DFT results

* Be2MgZn5S8 [Amm2]: M05 computed electronic band gap 4.93 eV
* Co2CdSi [Cmmm]: HSE12 computed electronic band gap 0.00 eV
* HfMoZrSnSe₈ [P-1]: optB88-vdW computed electronic band gap 0.00 eV
* (1 1 0) Ir₃CoSi₂ surface [Pmc2₁], 6.9 Å thin film: HSEsol computed electronic band gap 0.00 eV
* Cs₂KMoBr₃Cl₃ [Fmm2]: DD-r²SCANH computed electronic band gap 5.35 eV
* Pd3In [P63/mmc]: HSE12 computed electronic band gap 0.00 eV
* RuOsPO₅ [C2/c]: N12 computed electronic band gap 0.00 eV
* CaBiBS₄ [C2/m], free-standing 2D crystal, thickness 1 layer: DFT-LDA computed electronic band gap 2.23 eV